{"compound": "In4Te2SeS", "system": "sheet, +0.75% uniaxial strain along a shortest lattice vector", "method": "LDA", "calculated direct band gap [eV]": 0.836}
{"compound": "HfPtS4", "space_group": "P2/m, no. 10", "system": "-3% strain applied along the [001] axis", "method": "revTPSS", "electron band mass [m_e]": 0.43}
{"compound": "SnZnO2", "space_group": "P-6m2", "method": "PBE", "mass per unit volume [g/cm3]": 5.669, "avg. NN distance rNN [Å]": 2.232, "unit-cell edge length a [Å]": 3.866, "unit cell dimension c [Å]": 4.891, "average distance from the Sn site to its 5 nearest neighbors [Å]": 2.317}
{"compound": "MgCd2Te3", "space_group": "P3m1, no. 156", "system": "(0001) biaxial strain, ε = +1%", "method": "WC", "calculated direct band gap [eV]": 0.966}
{"compound": "LiHTa2O6", "space_group": "R3, no. 146", "method": "PET-OMAD-S (machine-learned potential)", "lowest zone-center optical phonon frequency (negative if imaginary) [cm^-1]": -1372}
{"compound": "BaHgPbSe3", "space_group": "P-6", "method": "PBEsol", "hole conductivity effective mass (directional harmonic mean) [m_e]": 0.867}
{"compound": "AgCuGa2Se4", "space_group": "I-4, no. 82", "system": "uniaxial strain ∥ [110]: -2.25%, transverse dimensions constant", "method": "PBEsol", "avg. NN distance rNN [Å]": 2.409, "shortest Ga–X distance (X in the first shell) [Å]": 2.409, "maximum distance from Ga to its first-shell neighbors [Å]": 2.429}
{"compound": "K2VF7", "space_group": "Pmmn, no. 59", "method": "PBE+U", "magnetic moment [μ_B/atom]": 0.00}
{"compound": "B5P3As2", "space_group": "R3m, no. 160", "system": "(0001) biaxial strain, ε = +2%", "method": "r2SCAN", "unit-cell edge length a [Å]": 3.343, "unit cell dimension c [Å]": 40.01, "mass per unit volume [g/cm3]": 3.819, "avg. NN distance rNN [Å]": 1.995, "shortest P–X distance (X in the first shell) [Å]": 1.951, "maximum distance from P to its first-shell neighbors [Å]": 2.032}
{"compound": "ZrN", "space_group": "P63/mmc, no. 194", "method": "PET-OMAD-S (machine-learned potential)", "remark": "without LO-TO splitting", "maximum zone-center phonon frequency (no LO-TO splitting) [cm^-1]": 631}
{"compound": "VIn2Ga", "space_group": "P42/mnm, no. 136", "method": "PBE", "unit-cell edge length a [Å]": 6.636, "unit cell dimension c [Å]": 8.038}
{"compound": "LiLaHfTiO6", "space_group": "F-43m, no. 216", "system": "at p = 10 GPa", "method": "PBE", "remark": "doubtful", "electron band mass [m_e]": 0.62}
{"compound": "Nb2AsP", "space_group": "Imm2, no. 44", "system": "shear strain of +1.8% between the [100] and [010] directions", "method": "PBE", "avg. NN distance rNN [Å]": 2.555, "shortest P–X distance (X in the first shell) [Å]": 2.537, "maximum distance from P to its first-shell neighbors [Å]": 2.592}
{"compound": "Sr2TiSnO6", "space_group": "Pmm2, no. 25", "system": "constrained to the Ba2TiSnO6 lattice", "method": "PBE", "remark": "doubtful", "hole conductivity effective mass (directional harmonic mean) [m_e]": 1.271}
{"compound": "BiScSe2Te", "system": "sheet", "method": "PBEsol", "E_vac − E_VBM [eV]": 5.88}
{"compound": "Co3NiSi8", "space_group": "Cmmm, no. 65", "system": "(010) in-plane biaxial strain of +2%, no out-of-plane cell relaxation", "method": "PET-OMAD-S (machine-learned potential)", "E_strain [meV/atom]": 12.08, "mean biaxial stress (tension positive) [GPa]": 7.029}